DFT results

crystal & case & method & Mo-S distance [Å] \\
\hline
gaseous MoS⁺ & quartet, cation of: molybdenum monosulfide & ωB97X-D3(BJ) & 2.033 \\